We ran DFT (PBEsol) on cubic BaIr2 [P4332, No. 212] and found that its density of states within about 0.4 eV of the Fermi energy is 0.615 states/eV per atom, its isotropic shear modulus μ (Hill approximation) is 26.33 GPa, its E_Hill is 72.95 GPa, its elastic stiffness coefficient c11 is 130.8 GPa, its elastic stiffness coefficient c12 is 93.29 GPa and its elastic stiffness coefficient c44 is 33.07 GPa. When tetragonal ZnCd4Se4S [I-4, No. 82] is calculated with HSE06 hybrid DFT, the formation energy from the elements is -0.77 eV/atom. When trigonal CrV2MoN4 [P3m1, No. 156] is calculated with PET-OMat-S (machine-learned potential), the isotropic shear modulus μ (Hill approximation) is 238.0 GPa, the E_Hill is 582.1 GPa, the elastic stiffness coefficient c11 is 608.5 GPa, the elastic stiffness coefficient c12 is 180.1 GPa, the elastic stiffness coefficient c13 is 187.4 GPa and the elastic stiffness coefficient c33 is 862.2 GPa. When a (001)-oriented surface of monoclinic Au4Cu2Zn3 [C2/m, No. 12] (5.9 Å thick) is calculated with BEEF-vdW, the calculated VBM–CBM gap is 0.00 eV. We ran vdW-DF2 on a freestanding sheet of monoclinic TiNiSnS3 [P21/m, No. 11] (2-layer stack) and found that its calculated VBM–CBM gap is 0.00 eV. We ran DFT-LDA on tetragonal K2MoOF5 [I4mm, No. 107] and found that its maximum local spin moment is 0.814 μ_B and its hole effective mass (harmonic mean over directions) is 7.725 m₀. When a substitutional Pb impurity at the Al site in tetragonal Zr2ZnAl [I4/mmm, No. 139] (1 in every 8 substituted) is calculated with r²SCAN+rVV10, the ΔE_sub is 0.46 eV. We ran r2SCAN meta-GGA on a neutral vacant Sn site (site 2 of 2) in trigonal Ca9Sn3O2 [P-3m1, No. 164] (28 atoms/cell) and found that its avg. 1NN radial relaxation around the defect (+ outward, − inward) is 0.040 Å and its largest displacement of a host atom is 0.712 Å. We ran r²SCAN+D3(BJ) on a (11-20)-oriented surface of trigonal Ti3VAl2N2 [P3m1, No. 156] (7.3 Å thick) and found that its work function is 3.40 eV. We ran r2SCAN meta-GGA on a (100)-oriented surface of orthorhombic Y3Cu2 [Cmmm, No. 65] (6.6 Å thick) and found that its density of states within about 0.2 eV of the Fermi energy is 1.341 states/eV per atom. We ran r2SCAN meta-GGA on neutral Ni on the Sc site in tetragonal ScIr2NiB [P4/mmm, No. 123] (30 atoms per supercell, pure elements as reference) (remark: doubtful) and found that its formation energy E_f is 4.45 eV. We ran HSE06 hybrid DFT on the (010) surface of PbSnSSe [Cm] (8.5 Å film) and found that its calculated minimum direct band gap is 1.676 eV. When HgZn2SSe2 [Cm] is calculated with HSE06 hybrid DFT, the calculated VBM–CBM gap is 1.41 eV. We ran HSE06 hybrid DFT on a substitutional In impurity at the Au site in tetragonal Ca2AuCu3Ge4 [P-4m2, No. 115] (1 in every 4 substituted) and found that its density of states within about 0.4 eV of the Fermi energy is 0.312 states/eV per atom. When ScInTe2 [R-3m] is calculated with r2SCAN meta-GGA (remark: without LO-TO splitting), the highest optical phonon frequency at Γ is 236 1/cm. When a (110)-oriented surface of orthorhombic NbMoPt4 [Pmmm, No. 47] (4.5 Å thick) is calculated with r2SCAN meta-GGA, the work function is 4.89 eV.